Calculated properties

compound	symmetry	case	method	theoretical VBM–CBM gap [eV]
C28H16N2	C2/c, #15	pressurized to 6 GPa	r2SCAN+D3(BJ)	1.36